- N loss from adsorbed N2O to give NO* and N* on Ru(0001) after preadsorption of 1.9 C5H5 per nm², 1.59 nm² cell: rev-vdW-DF2 stretched N–N distance of the dissociating bond in the transition state 1.68 Å, magnitude of the TS imaginary frequency with the slab atoms held fixed 335 cm-1, net Bader charge on the adsorbate in the activated complex -1.29 e, ZPE correction to the forward barrier -0.02 eV
- (CH3)2NNH2(ads) → N(CH3)2(ads) + NH2(ads) on I-covered Mo(110), initial I coverage 5.3 atoms nm⁻², 1.12 nm² cell: rev-vdW-DF2 (remark: the barrier may be too high, as the path starts above the reactants' lowest state; the layer rearranges into a higher form than its reference, and a lower one may exist) stretched N–N distance of the dissociating bond in the transition state 1.88 Å, magnitude of the TS imaginary frequency with the slab atoms held fixed 486 cm-1, net Bader charge on the adsorbate in the activated complex -0.28 e, ZPE correction to the forward barrier -0.07 eV
- reaction N2H4* → 2 NH2* on Rh(211) precovered with 1.7 (MeCp) per nm², 1.78 nm² cell: rev-vdW-DF2 (remark: the layer has a lower arrangement that the search missed) stretched N–N distance of the dissociating bond in the transition state 1.86 Å, magnitude of the TS imaginary frequency with the slab atoms held fixed 368 cm-1, net Bader charge on the adsorbate in the activated complex -0.05 e, ZPE correction to the forward barrier -0.09 eV